Computed values

| crystal | case | method | remark | shortest non-bonded adsorbate P to surface H distance [Å] | largest P-Cl bond length change upon adsorption [Å] |
|---|---|---|---|---|---|
| PCl₃ on 2×1-reconstructed Si₀.₅Ge₀.₅(100) with both atoms of each dimer capped by one H | molecularly adsorbed at 0.82 per nm² | r²SCAN+rVV10 | one random arrangement of the alloy | 2.79 | 0.005 |